Relaxed structures from a DFT study of the reaction Si2Cl6* → 2 SiCl3* on Si-terminated tetragonal MoSi2(112) precovered with 6.5 Cl per nm²

They can include metastable forms and reference structures, such as a clean host or a free molecule. Learned potentials proposed many of the starting structures, and made any amorphous part.

A slab (Cl8Mo24Si60), relaxed in rev-vdW-DF2 with the first 48 atoms held:
92
Lattice="12.8556 0 0 -3.222 9.6417 0 0 0 30" pbc="T T F"
Si 3.178 3.18 6
Si 9.606 3.18 6
Si -0.039 6.394 6
Si 6.389 6.394 6
Si 3.172 9.608 6
Si 9.6 9.608 6
Si 5.609 2.397 6.673
Si 12.036 2.397 6.673
Si 2.392 5.611 6.673
Si 8.82 5.611 6.673
Si -0.825 8.825 6.673
Si 5.603 8.825 6.673
Mo 1.581 1.583 7.321
Mo 8.009 1.583 7.321
Mo 4.793 4.797 7.321
Mo 11.22 4.797 7.321
Mo 1.576 8.011 7.321
Mo 8.004 8.011 7.321
Si 3.982 0.769 7.968
Si 10.41 0.769 7.968
Si 0.765 3.983 7.968
Si 7.193 3.983 7.968
Si 3.977 7.197 7.968
Si 10.404 7.197 7.968
Si 3.196 3.199 8.641
Si 9.624 3.199 8.641
Si -0.02 6.413 8.641
Si 6.407 6.413 8.641
Si 3.191 9.627 8.641
Si 9.619 9.627 8.641
Mo 5.597 2.385 9.289
Mo 12.024 2.385 9.289
Mo 2.38 5.599 9.289
Mo 8.808 5.599 9.289
Mo -0.836 8.813 9.289
Mo 5.591 8.813 9.289
Si 1.57 1.571 9.937
Si 7.997 1.571 9.937
Si 4.781 4.785 9.937
Si 11.209 4.785 9.937
Si 1.564 7.999 9.937
Si 7.992 7.999 9.937
Si 4 0.787 10.609
Si 10.428 0.787 10.609
Si 0.784 4.001 10.609
Si 7.212 4.001 10.609
Si 3.995 7.215 10.609
Si 10.423 7.215 10.609
Mo 3.181 3.193 11.281
Mo 9.635 3.183 11.286
Mo -0.046 6.391 11.262
Mo 6.392 6.409 11.259
Mo 3.192 9.624 11.263
Mo 9.619 9.616 11.268
Si 5.617 8.847 11.841
Si 5.614 2.388 11.864
Si 12.028 2.4 11.944
Si 8.831 5.602 11.856
Si 2.348 5.671 11.868
Si -0.797 8.802 11.975
Si 1.665 1.539 12.558
Si 4.843 4.776 12.614
Si 8.018 1.579 12.722
Si 11.253 4.786 12.715
Si 7.96 7.996 12.668
Si 1.608 8.025 12.771
Mo 7.195 4.016 13.106
Mo 10.436 0.725 13.164
Mo 4.078 0.836 13.18
Mo 0.832 3.994 13.232
Mo 10.393 7.221 13.171
Mo 4.047 7.258 13.154
Si 9.496 3.506 13.82
Si 6.378 6.348 13.834
Si -0.009 6.583 13.825
Si 9.542 9.526 13.804
Si 3.254 9.602 13.835
Si 3.212 3.082 13.859
Si 3.001 5.37 14.264
Si 5.899 2.328 14.472
Si 8.688 5.831 14.517
Si 5.744 8.746 14.456
Si 0.228 2.03 14.589
Si -1.434 8.124 15.145
Cl 10.148 2.142 15.369
Cl 3.265 0.051 15.452
Cl 0.35 5.12 15.549
Cl 5.83 2.296 16.569
Cl 8.547 5.588 16.594
Cl 5.727 8.712 16.551
Cl 0.462 1.949 16.665
Cl -1.716 7.743 17.143
